compound  symmetry  system  theory  result
Sn3S2Se4  P3m1  under uniaxial strain of -0.75% in the [1-100] direction  HSE06@PBE  calculated direct band gap 1.648 eV
wurtzite MgSe  P6_3mc  shear strain of +5.4% between the [0001] and [11-20] directions  SevenNet-0 (machine-learned potential)  strain-induced change in total energy 4.016 meV atom⁻¹; shearing stress 0.857 GPa
ordered Ga0.8Al0.2P0.8As0.2  Imm2  biaxially strained by +0.8% in the (001) plane  PBEsol  cell volume per atom 21 Å3/atom
GeScSbSe2Te2  I-4m2  -  PBEsol  calculated bandgap energy 0.0 eV
cementite (Fe3C)  Pnma  under uniaxial strain of +1% in the [001] direction  LDA  DOS within ~0.4 eV of EF 0.808 states/eV per atom; electron spin polarization in an energy window around EF -29.88 %; maximum local spin moment 2.088 μ_B
Ta2HfSnS4  P-6m2  -  PBEsol  DOS within ~0.4 eV of EF 0.485 states/eV per atom
BaVCrO4  Pmmn  -  PBE+U  magnetic moment 0.0 μ_B/atom
SnSi5C3Ge3  P3m1  under uniaxial strain of +1% in the [0001] direction  PBE  cell volume per atom 17 Å3/atom